Computed values

Crystal	Symmetry	System	Method	Remark	Result	expt.
CrN₂Ta(010) slab	Cm	6.2 Å film	DFT-r2SCAN	not the ground state; doubtful	work function Φ 3.31 eV	-
beta-molybdenum disilicide(0001) slab	-	11.0 Å film	rev-vdW-DF2	-	work function Φ 4.45 eV	MoSi2 (I4/mmm): work function = 4.73 eV
NbMoCN	P63mc	P substituting for C, 1 in 8	DFT-PBEsol	-	average DOS within approximately ±0.4 eV of the Fermi level 0.294 states/eV per atom	-
FeB-type manganese monoboride(001) slab	Pnma	6.1 Å film	DFT-PBEsol	-	average nearest-neighbor distance 1.913 Å; geometric slab thickness excluding atomic radii 4.917 Å; closest atom–atom distance 1.705 Å	-